DFT results

Task: estimate the r2SCAN+rVV10 result for glassy Te75As15Si10 (remark: a learned potential made the glass; this method failed its lab check; its conductivities tend to be low).
Answer: Allen-Feldman thermal conductivity (600 K) 0.122 W/(m K)

Q: What does r2SCAN+rVV10 give for glassy Hf0.69Si0.31O2 (remark: a learned potential made the glass; this method failed its lab check; its conductivities tend to be low)?
A: The Allen-Feldman thermal conductivity (600 K) is 0.797 W/(m K).

Q: What does r2SCAN+rVV10 give for glassy Y2O3-SiO2 (29.1 mol% SiO2, balance Y2O3) (remark: a learned potential made the glass; this method failed its lab check; its conductivities tend to be low)?
A: The Allen-Feldman thermal conductivity (600 K) is 0.962 W/(m K).

Q: What does r2SCAN+rVV10 give for glassy Hf0.62Si0.38O1.69N0.21 (remark: a learned potential made the glass; this method failed its lab check; its conductivities tend to be low)?
A: The Allen-Feldman thermal conductivity (600 K) is 0.810 W/(m K).

Q: What does r2SCAN+rVV10 give for glassy Se72Ga28 (remark: a learned potential made the glass; this method failed its lab check; its conductivities tend to be low)?
A: The Allen-Feldman thermal conductivity (600 K) is 0.174 W/(m K).

Q: What does r2SCAN+rVV10 give for amorphous Ge30P10S40Se20 (remark: a learned potential made the glass; this method failed its lab check; its conductivities tend to be low)?
A: The Allen-Feldman thermal conductivity (600 K) is 0.203 W/(m K).

Q: What does r2SCAN+rVV10 give for glassy Si0.58Al0.42O1.13N0.44 (remark: a learned potential made the glass; this method failed its lab check; its conductivities tend to be low)?
A: The Allen-Feldman thermal conductivity (100 K) is 0.479 W/(m K), the Allen-Feldman thermal conductivity (150 K) is 0.740 W/(m K), the Allen-Feldman thermal conductivity (200 K) is 0.936 W/(m K), the Allen-Feldman thermal conductivity (250 K) is 1.08 W/(m K), the Allen-Feldman thermal conductivity (400 K) is 1.34 W/(m K) and the Allen-Feldman thermal conductivity (500 K) is 1.43 W/(m K).

Task: estimate the r2SCAN+rVV10 result for amorphous Sn50In30Ge20 oxide (remark: a learned potential made the glass; this method failed its lab check; its conductivities tend to be low).
Answer: Allen-Feldman thermal conductivity (100 K) 0.409 W/(m K), Allen-Feldman thermal conductivity (150 K) 0.541 W/(m K), Allen-Feldman thermal conductivity (200 K) 0.633 W/(m K), Allen-Feldman thermal conductivity (250 K) 0.698 W/(m K), Allen-Feldman thermal conductivity (400 K) 0.800 W/(m K) and Allen-Feldman thermal conductivity (500 K) 0.832 W/(m K)

Task: estimate the r2SCAN+rVV10 result for glassy Nb2O5-doped HfO2 (20.5 mol% Nb2O5) (remark: a learned potential made the glass; this method failed its lab check; its conductivities tend to be low).
Answer: Allen-Feldman thermal conductivity (100 K) 0.390 W/(m K), Allen-Feldman thermal conductivity (150 K) 0.538 W/(m K), Allen-Feldman thermal conductivity (200 K) 0.651 W/(m K), Allen-Feldman thermal conductivity (250 K) 0.735 W/(m K), Allen-Feldman thermal conductivity (400 K) 0.876 W/(m K) and Allen-Feldman thermal conductivity (500 K) 0.922 W/(m K)

Task: estimate the r2SCAN+rVV10 result for glassy Se53Sb29Te10Ge8 (remark: a learned potential made the glass; this method failed its lab check; its conductivities tend to be low).
Answer: Allen-Feldman thermal conductivity (100 K) 0.142 W/(m K), Allen-Feldman thermal conductivity (150 K) 0.149 W/(m K), Allen-Feldman thermal conductivity (200 K) 0.153 W/(m K), Allen-Feldman thermal conductivity (250 K) 0.154 W/(m K), Allen-Feldman thermal conductivity (400 K) 0.156 W/(m K) and Allen-Feldman thermal conductivity (500 K) 0.156 W/(m K)

Task: estimate the r2SCAN+rVV10 result for glassy As0.1Te0.3Se0.6 (remark: a learned potential made the glass; this method failed its lab check; its conductivities tend to be low).
Answer: Allen-Feldman thermal conductivity (600 K) 0.137 W/(m K)

Q: What does r2SCAN+rVV10 give for glassy Si0.48B0.29H0.23 (2.258 g/cc) (remark: a learned potential made the glass; this method failed its lab check; its conductivities tend to be low)?
A: The Allen-Feldman thermal conductivity (600 K) is 0.661 W/(m K).

Q: What does r2SCAN+rVV10 give for glassy Sb43Se26Ge24Te7 (remark: a learned potential made the glass; this method failed its lab check; its conductivities tend to be low)?
A: The Allen-Feldman thermal conductivity (100 K) is 0.151 W/(m K), the Allen-Feldman thermal conductivity (150 K) is 0.158 W/(m K), the Allen-Feldman thermal conductivity (200 K) is 0.160 W/(m K), the Allen-Feldman thermal conductivity (250 K) is 0.162 W/(m K), the Allen-Feldman thermal conductivity (400 K) is 0.163 W/(m K) and the Allen-Feldman thermal conductivity (500 K) is 0.164 W/(m K).

Q: What does r2SCAN+rVV10 give for amorphous As50Sn10Sb7Te33 (remark: a learned potential made the glass; this method failed its lab check; its conductivities tend to be low)?
A: The Allen-Feldman thermal conductivity (100 K) is 0.146 W/(m K), the Allen-Feldman thermal conductivity (150 K) is 0.152 W/(m K), the Allen-Feldman thermal conductivity (200 K) is 0.155 W/(m K), the Allen-Feldman thermal conductivity (250 K) is 0.156 W/(m K), the Allen-Feldman thermal conductivity (400 K) is 0.158 W/(m K) and the Allen-Feldman thermal conductivity (500 K) is 0.158 W/(m K).

Task: estimate the r2SCAN+rVV10 result for glassy Al2O3-SiO2-TiO2 (25.2 mol% SiO2 and 17.3 mol% TiO2, balance Al2O3) (remark: a learned potential made the glass; this method failed its lab check; its conductivities tend to be low).
Answer: Allen-Feldman thermal conductivity (600 K) 1.56 W/(m K)

Task: estimate the r2SCAN+rVV10 result for glassy Se86P14 (remark: a learned potential made the glass; this method failed its lab check; its conductivities tend to be low).
Answer: Allen-Feldman thermal conductivity (100 K) 0.131 W/(m K), Allen-Feldman thermal conductivity (150 K) 0.137 W/(m K), Allen-Feldman thermal conductivity (200 K) 0.139 W/(m K), Allen-Feldman thermal conductivity (250 K) 0.140 W/(m K), Allen-Feldman thermal conductivity (400 K) 0.142 W/(m K) and Allen-Feldman thermal conductivity (500 K) 0.142 W/(m K)

Q: What does r2SCAN+rVV10 give for glassy Se57.5Ge32.5As10 (remark: a learned potential made the glass; this method failed its lab check; its conductivities tend to be low)?
A: The Allen-Feldman thermal conductivity (600 K) is 0.167 W/(m K).

Task: estimate the r2SCAN+rVV10 result for glassy Ge41Te31As20Se8 (remark: a learned potential made the glass; this method failed its lab check; its conductivities tend to be low).
Answer: Allen-Feldman thermal conductivity (600 K) 0.167 W/(m K)

Task: estimate the r2SCAN+rVV10 result for glassy Si0.54N0.46 (2.782 g/cc) (remark: a learned potential made the glass; this method failed its lab check; its conductivities tend to be low).
Answer: Allen-Feldman thermal conductivity (100 K) 0.483 W/(m K), Allen-Feldman thermal conductivity (150 K) 0.744 W/(m K), Allen-Feldman thermal conductivity (200 K) 0.929 W/(m K), Allen-Feldman thermal conductivity (250 K) 1.06 W/(m K), Allen-Feldman thermal conductivity (400 K) 1.27 W/(m K) and Allen-Feldman thermal conductivity (500 K) 1.34 W/(m K)

Q: What does r2SCAN+rVV10 give for glassy Se32As28Ge23S17 (remark: a learned potential made the glass; this method failed its lab check; its conductivities tend to be low)?
A: The Allen-Feldman thermal conductivity (600 K) is 0.159 W/(m K).

Q: What does r2SCAN+rVV10 give for glassy Se67Te12Sb11Ge10 (remark: a learned potential made the glass; this method failed its lab check; its conductivities tend to be low)?
A: The Allen-Feldman thermal conductivity (600 K) is 0.140 W/(m K).

Task: estimate the r2SCAN+rVV10 result for glassy B0.39N0.26H0.35 (1.960 g/cc) (remark: a learned potential made the glass; this method failed its lab check; its conductivities tend to be low).
Answer: Allen-Feldman thermal conductivity (100 K) 0.369 W/(m K), Allen-Feldman thermal conductivity (150 K) 0.580 W/(m K), Allen-Feldman thermal conductivity (200 K) 0.764 W/(m K), Allen-Feldman thermal conductivity (250 K) 0.920 W/(m K), Allen-Feldman thermal conductivity (400 K) 1.25 W/(m K) and Allen-Feldman thermal conductivity (500 K) 1.38 W/(m K)

Q: What does r2SCAN+rVV10 give for glassy Si0.53Al0.47O0.71N0.71 (remark: a learned potential made the glass; this method failed its lab check; its conductivities tend to be low)?
A: The Allen-Feldman thermal conductivity (100 K) is 0.501 W/(m K), the Allen-Feldman thermal conductivity (150 K) is 0.789 W/(m K), the Allen-Feldman thermal conductivity (200 K) is 1.01 W/(m K), the Allen-Feldman thermal conductivity (250 K) is 1.17 W/(m K), the Allen-Feldman thermal conductivity (400 K) is 1.45 W/(m K) and the Allen-Feldman thermal conductivity (500 K) is 1.55 W/(m K).

Q: What does r2SCAN+rVV10 give for glassy Al0.8Mg0.2O1.22N0.12 (remark: a learned potential made the glass; this method failed its lab check; its conductivities tend to be low)?
A: The Allen-Feldman thermal conductivity (600 K) is 1.81 W/(m K).

Q: What does r2SCAN+rVV10 give for glassy Se94Si6 (remark: a learned potential made the glass; this method failed its lab check; its conductivities tend to be low)?
A: The Allen-Feldman thermal conductivity (600 K) is 0.135 W/(m K).

Q: What does r2SCAN+rVV10 give for glassy Se50As27Si23 (remark: a learned potential made the glass; this method failed its lab check; its conductivities tend to be low)?
A: The Allen-Feldman thermal conductivity (100 K) is 0.124 W/(m K), the Allen-Feldman thermal conductivity (150 K) is 0.135 W/(m K), the Allen-Feldman thermal conductivity (200 K) is 0.142 W/(m K), the Allen-Feldman thermal conductivity (250 K) is 0.145 W/(m K), the Allen-Feldman thermal conductivity (400 K) is 0.151 W/(m K) and the Allen-Feldman thermal conductivity (500 K) is 0.152 W/(m K).

Q: What does r2SCAN+rVV10 give for glassy Al2O3-HfO2 (47.1 mol% Al2O3, balance HfO2) (remark: a learned potential made the glass; this method failed its lab check; its conductivities tend to be low)?
A: The Allen-Feldman thermal conductivity (600 K) is 1.20 W/(m K).

Task: estimate the r2SCAN+rVV10 result for glassy Al2O3-doped SiO2 (19 mol% Al2O3) (remark: a learned potential made the glass; this method failed its lab check; its conductivities tend to be low).
Answer: Allen-Feldman thermal conductivity (600 K) 1.10 W/(m K)

Q: What does r2SCAN+rVV10 give for glassy Se91Ge9 (remark: a learned potential made the glass; this method failed its lab check; its conductivities tend to be low)?
A: The Allen-Feldman thermal conductivity (100 K) is 0.118 W/(m K), the Allen-Feldman thermal conductivity (150 K) is 0.124 W/(m K), the Allen-Feldman thermal conductivity (200 K) is 0.126 W/(m K), the Allen-Feldman thermal conductivity (250 K) is 0.127 W/(m K), the Allen-Feldman thermal conductivity (400 K) is 0.128 W/(m K) and the Allen-Feldman thermal conductivity (500 K) is 0.129 W/(m K).

Q: What does r2SCAN+rVV10 give for glassy Zr0.32Ge0.05Te0.63O2 (remark: a learned potential made the glass; this method failed its lab check; its conductivities tend to be low)?
A: The Allen-Feldman thermal conductivity (600 K) is 0.666 W/(m K).

Q: What does r2SCAN+rVV10 give for a-Al0.94Mg0.06O0.588N0.588 (remark: a learned potential made the glass; this method failed its lab check; its conductivities tend to be low)?
A: The Allen-Feldman thermal conductivity (100 K) is 0.565 W/(m K), the Allen-Feldman thermal conductivity (150 K) is 0.912 W/(m K), the Allen-Feldman thermal conductivity (200 K) is 1.17 W/(m K), the Allen-Feldman thermal conductivity (250 K) is 1.37 W/(m K), the Allen-Feldman thermal conductivity (400 K) is 1.69 W/(m K) and the Allen-Feldman thermal conductivity (500 K) is 1.79 W/(m K).

Q: What does r2SCAN+rVV10 give for amorphous La61Hf39 oxide (remark: a learned potential made the glass; this method failed its lab check; its conductivities tend to be low)?
A: The Allen-Feldman thermal conductivity (600 K) is 0.829 W/(m K).